DFT results

| Formula | Symmetry | Functional | Closest Ti–O contact distance [Å] | Closest Mn–O contact distance [Å] |
|---|---|---|---|---|
| MnO5Ti2 | Cmcm | r2SCAN+U | 1.81 | 2.04 |